First-principles data

Within r2SCAN with HSE06 band edges, the V_Se defect in Ag2 La2 O2 Se1 Te1 in P4mm is found to have a 300 K emission peak width (FWHM) for capture of a CBM electron by the +1 charge state of 0.34 eV.